First-principles data

Within HSE06+rVV10 on r2SCAN+rVV10 geometries, a single Co adatom on free-standing pristine monolayer h-BN under 4% biaxial tensile strain (remark: not checked against measurements; assumes that the spin changes freely) is found to have a barrier to pass through the sheet from where it lands of 4.19 eV. Zn single atom on pristine 1H-phase MoSe2 monolayer, free-standing was studied in HSE06+rVV10 on r2SCAN+rVV10 geometries (remark: not checked against measurements), where its barrier to pass through the sheet from where it lands equals 3.29 eV. Within rev-vdW-DF2 on r2SCAN+rVV10 geometries, one Al adatom on unsupported monolayer graphene bearing a divacancy in the 555-777 configuration (remark: not checked against measurements) is found to have a barrier to pass through the sheet from where it lands of 4.33 eV. isolated Ag atom on free-standing monolayer 1H-MoS2 containing a tilt grain boundary of misorientation angle 21.8° made of 5- and 7-membered rings with S-S homoelemental bonds was studied in HSE06+rVV10 on r2SCAN+rVV10 geometries (remark: not checked against measurements; the path didn't fully converge; assumes that the spin changes freely), where its barrier to pass through the sheet from where it lands equals 1.24 eV. Cu adatom on freestanding O-doped divacancy graphene with 4 O atoms substituted at the vacancy edge was studied in rev-vdW-DF2 on r2SCAN+rVV10 geometries (remark: not checked against measurements), where its barrier to pass through the sheet from where it lands equals 0.64 eV. Within HSE06+rVV10 on r2SCAN+rVV10 geometries, one Pd atom on free-standing pristine graphene, at 4% biaxial tension (remark: not checked against measurements) is found to have a barrier to pass through the sheet from where it lands of 9.89 eV. Within r2SCAN+rVV10 on rev-vdW-DF2 geometries, one Cs atom on free-standing pristine monolayer 1H-TaS2 (remark: not checked against measurements; noisy, as this method makes the sheet falsely magnetic) is found to have a barrier to pass through the sheet from where it lands of 13.02 eV. one Pt adatom on free-standing graphene with an isolated C vacancy at a biaxial tensile strain of 4% was studied in rev-vdW-DF2 on r2SCAN+rVV10 geometries (remark: not checked against measurements; leaving the opening costs more), where its barrier to pass through the sheet from where it lands equals 1.58 eV.